N_O defect in amorphous InGaZnO4 with a low mass density of 5.24 g cm⁻³, first shell of the O site before the defect is introduced: Ga at 1.87 Å, In at 2.11 and 2.15 Å | HSE06 hybrid DFT (remark: a learned potential made the glass; not checked against measurements, and a related check on crystals missed; a single hole may be bound too weakly; one site in one model) | (+/0) CTL below the CBM 0.97 eV | (0/−) CTL below the CBM 1.37 eV | (+/0) CTL above the VBM 1.57 eV | (0/−) CTL above the VBM 1.18 eV